DFT results

Within harmonic transition-state theory on RPBE//rev-vdW-DF2, bond scission in adsorbed C₂H₆ to give 2 CH₃* on Ru(0001) (remark: the reactant is unbound in this method, so this means little) is found to have a log₁₀ of the forward rate constant kf (s⁻¹) at 200 °C of -12.8, a log₁₀ of the forward rate constant kf (s⁻¹) at 300 °C of -8.6 and a log₁₀ of the forward rate constant kf (s⁻¹) at 400 °C of -5.6.
An O atom (bonded to 2 In and 2 Zn; 3.80 Å from the defect) at interstitial H (charge -1; as a hydroxyl; nearest metals Ga at 2.4 Å, Ga at 2.5 Å, Zn at 2.5 Å, Ga at 2.8 Å and In at 2.8 Å) in a-InGaZnO₄ model prepared by cooling at 3 K/ps was studied in LAK on r2SCAN geometries (remark: such values missed their lab check; a learned potential made the glass; the structure isn't a minimum in HSE06; metals trap two of the electrons, and in HSE06 such forms are almost never as stable as charge +1; includes a lasting rearrangement of the glass), where its ¹⁷O quadrupole coupling constant (C_Q) equals 2.38 MHz.
Within r2SCAN on r2SCAN+rVV10 geometries, reacted HCOOH (turned into C2H5O2 (with CH3 from the slab, on Si)) on amorphous SiO2 with 2.1 OSiMe3 and 2.1 OH per nm² (coverage 0.69 per nm²) (remark: one small patch, and a learned potential made the glass; the surface is metastable, as it has a lower form; other products may be lower) is found to have a vacuum-level shift upon adsorption (vs. the adsorbate-free surface) of 0.34 eV.
Within optB88-vdW//r2SCAN+rVV10, HCOOH adsorbed on a-HfO₂ (6.7 OH/nm²) (1.19 nm² supercell) (remark: not checked against measurements; one patch of a glass that a learned potential made) is found to have a ΔE_ads for the molecularly adsorbed state (negative = stable) of -1.17 eV.
The reaction Al* + F* + Ga(NMe2)3(g) → Al(NMe2)* + GaF(NMe2)2(g) at a top Al atom (originally bonded to 3 O and 3 F) on fluorinated α-Al2O3(0001), with 15.3 F per nm² (1.37 nm² cell) was studied in rev-vdW-DF2//r2SCAN+rVV10 (remark: not checked against measurements), where its reaction energy for uptake of the ligand equals 1.28 eV.
Within r2SCAN on HSE06 geometries, In on Si's site next to interstitial O in diamond cubic Si (Fd-3m) (charge 0, spin 1/2, about Cs symmetry) is found to have a N↑ − N↓ summed over all In atoms of 0.13 electrons, a N↑ − N↓ summed over all O atoms of 0.05 electrons and a N↑ − N↓ summed over all Si atoms of 0.82 electrons.
Within r2SCAN on r2SCAN+rVV10 geometries, an O atom (in C8H10O2Ru; bonded to C, and to 2 Mo of the surface) of reacted tricarbonyl(2,3-dimethylbutadiene)ruthenium (split into C8H10O2Ru (on Mo and O) and CO (on Mo)) on 0.5 ML O(3-fold hollow)/Mo(110)-(2×1) (0.89 nm⁻² coverage) (remark: other products may be lower) is found to have a ground-state Bader charge of O of -1.17 e, a Bader charge of O with the core hole (hole charge included) of -0.77 e and a gain in QTAIM electron population of the adsorbate due to the core hole (exaggerates the charge transfer) of 0.88.
Within ωB97M-V//ωB97X-D3(BJ), the electron-induced heterolytic cleavage HCHO → HCO⁺ + H⁻ in the gas phase (remark: not checked against measurements) is found to have a minimum energy thermochemically required for the reaction at 0 K of 11.14 eV.
Within RPBE//rev-vdW-DF2, the dissociation of adsorbed CH₃CH₂CH₂C into adsorbed CH₃CH₂CHC and H on Ir(111) is found to have a reaction barrier measured from the adsorbed reactant of 0.98 eV.
a polar o-phase (Pca21) ZrO₂ (100) film with 4 layers of metal ions and vacuum on both sides (polar along c, each face carrying 2 × 2 F in place of 2 O per 26 Å²) was studied in r2SCAN+rVV10 (remark: not checked against measurements), where its CN_eff (cation layer 1 from the surface, two-face average) equals 6.5 and its CN_eff (cation layer 2 from the surface, two-face average) equals 6.8.
Within GGA-PBEsol, O at the Σ19 (331)[1-10] symmetric tilt grain boundary in fcc Cu (0.9 solute atoms/nm²) (remark: the same calculation in r2SCAN missed its lab check) is found to have an energy change on moving the solute from its most stable bulk Cu site to the most stable segregation site (negative if bound) of -1.11 eV.
The reaction N-H* + B2H6 → N-B2H5* + H2 on amorphous Si₃N₄, surface groups: 4.3 NH₂/nm² + 4.3 NH/nm² (1.16 nm² supercell) was studied in ωB97M-V//r2SCAN+rVV10 (remark: r2SCAN+rVV10 missed its lab check on barriers; a higher saddle may lie on the way; its edge-sharing tetrahedra may be unusually reactive; one patch of a glass that a learned potential made; other bonds change too; the saddle may be that of another motion; the slab has a lower form), where its transition-state energy relative to the adsorbed state equals 2.09 eV and its energy of the transition state with respect to the separated reactants equals 1.66 eV.
the gas-phase reaction SiH3F → SiH2F + H was studied in optB88-vdW//PBE0-D3(BJ) (remark: not checked against measurements), where its ΔH_rxn at 298 K equals 381.0 kJ/mol.
Within r2SCAN+rVV10, perovskite (SrTiO₃)_8 containing 1 substitutional Mg at Sr positions (stress-free, space group Amm2) (remark: not checked against measurements) is found to have a proportion of the valence band edge derived from oxygen states of 0.98, a proportion of the conduction band edge derived from titanium states of 0.92 and a proportion of the conduction band edge derived from oxygen states of 0.06.